{"compound": "Na2ErYSe4", "space_group": "P2/m", "method": "r2SCAN+rVV10 shifted to the HSE06 gap", "refractive index at long wavelengths": 2.36, "electronic permittivity": 5.56, "refractive index at 589 nm": 2.51, "birefringence at long wavelengths": 0.125, "birefringence at 589 nm": 0.170, "onset of direct absorption at 1 per μm [eV]": 3.64}
{"compound": "Cs2NaCrO4", "space_group": "P21", "method": "r2SCAN+U shifted to the HSE06 gap", "refractive index at long wavelengths": 1.80, "electronic permittivity": 3.23, "refractive index at 589 nm": 1.87, "birefringence at long wavelengths": 0.027, "birefringence at 589 nm": 0.059, "onset of direct absorption at 1 per μm [eV]": 2.51}